DFT results

Task: estimate the PBEsol on rescaled r²SCAN geometries result for a pair of substitutional W and S atoms on the Cu sublattice of Cu (space group Fm-3m) (supercell, N_sites = 108) (remark: the same calculation in r2SCAN missed its lab check on indium's pairs in Cu and Ag; the interaction reaches far, so further shells and periodic images may matter).
Answer: Eb of the most stable configuration found (Eb > 0 for attraction) 0.251 eV